{"compound": "Al1 B1 In1 Sb3", "space_group": "P3m1, No. 156", "method": "LDA+SOC", "density of states within about 0.2 eV of the Fermi level [states/eV per atom]": 0.092}
{"compound": "zinc blende magnesium selenide", "space_group": "F-43m, No. 216", "method": "PBEsol", "mean lattice thermal conductivity at 300 K [W/(m K)]": 18.38, "mean lattice thermal conductivity at 300 K with a single isotope of each element [W/(m K)]": 19.68}
{"compound": "ordered Sr0.5Ca0.5I2", "space_group": "P2/m, No. 10", "system": "under biaxial strain of +2% in the (100) plane", "method": "SevenNet-0+D3(BJ) (machine-learned potential)", "remark": "without LO-TO splitting", "highest zone-center phonon [cm-1]": 167}
{"compound": "As1 In6 N2 P2 Sb1", "space_group": "P1, No. 1", "method": "LDA", "remark": "doubtful: it includes the strain energy of another functional's geometry", "energy of mixing from In3NPAs and In3NPSb in the Cm structure [meV/atom]": 5.372}